[PBEsol] tetragonal Sr2ZrHfO6 (space group No. 87): hole effective mass (harmonic mean over directions) = 2.342 m_e
[PBEsol] monoclinic Zn6SeTe5 (space group No. 8): hole effective mass (harmonic mean over directions) = 0.187 m_e, G_Hill = 24.71 GPa, E_VRH = 64.09 GPa, VRH Poisson's ratio = 0.297, polycrystalline longitudinal elastic wave velocity v_l = 3.876 km/s
[PW91] rhombohedral BiAlO3, uniaxially strained by +1.2% along [0001]: hole effective mass (harmonic mean over directions) = 1.827 m_e
[PBEsol] rhombohedral KLaO2 (space group No. 166), biaxial ε_∥ = +3.6%, (10-10) plane: hole effective mass (harmonic mean over directions) = 1.653 m_e